Compound, System, Theory, Peak magnitude of the restoring force acting on the H recoil [eV/Å], Vertical distance risen by H at the point of strongest force [angstrom], Emission angle with respect to the normal at the moment the hydrogen escapes the surface [degrees], Lateral translational energy of H upon detachment from the surface [eV], Slab KE as H clears the surface [eV], max. displacement in the slab as the H gets clear [angstrom]
AlN(0001) with NH2 on three in four of the top Al atoms and NH3 on the rest, "recoil ejection of H from the surface, 5.737 eV H recoil perpendicular to and away from the surface, outermost site, 1 H–N surface bond, cell area 1.00 nm², 0 K, one run", r2SCAN molecular dynamics, 4.94, 0.62, 49, 0.30, 0.15, 0.51